Calculated properties

When MoReS3Te (P3m1) is calculated with optB88-vdW, the mean atomic volume is 20 Å^3/atom.

When BC4CuN4 (P-43m) (-1.6% biaxial strain in the (001) plane) is calculated with PET-MAD-S 1.6 (machine-learned potential), the mean atomic volume is 16 Å^3/atom.

We ran DFT-PBEsol on In3Pb2Sb3Sn (R3) and found that its K0 is 41 GPa.

When NaBrCl2 (P63/mmc) is calculated with DFT (LDA), the enthalpy of formation is -1.2 eV per atom.

We ran M11 on Cl4CsK3 (Cmmm) (+4.5% biaxial strain in the (010) plane) and found that its calculated E_gap is 10.3 eV.

When AlAsN2Zr4 (P-6m2) is calculated with hybrid DFT (HSE06), the enthalpy of formation is -1.3 eV per atom.

When AgAlNiZr (P-3m1) is calculated with PET-OMat-S (machine-learned potential) (remark: without LO-TO splitting), the top zone-centre optical mode is 307 cm⁻¹.

When CdPb3Se3Te (R3m) is calculated with mBEEF, the enthalpy of formation is -0.4 eV per atom.